DFT results

crystal	symmetry	functional	reflectance (450 nm) [%]	reflectance (550 nm) [%]	reflectance (633 nm) [%]	reflectance (650 nm) [%]
LaRh2Sn	Pmmn, no. 59	DFT (r2SCAN)	49	51	56	57
YTi4Ru5	P4/mmm	DFT (r2SCAN)	61	58	59	59
Sn4SbSeS2	P2/m, no. 10	r²SCAN+rVV10	62	65	66	65
BaRuN3	Cmcm	DFT (r2SCAN)	44	51	55	55
Ti4WC4N	R-3m, no. 166	DFT (r2SCAN)	39	34	35	36
BaIn6Ge2	P4/mmm, no. 123	DFT (r2SCAN)	73	73	74	75
SrCu2In2	C2/m, no. 12	DFT (r2SCAN)	48	48	58	61
Ca2Pd6Ge	P-3m1	DFT (r2SCAN)	51	54	56	55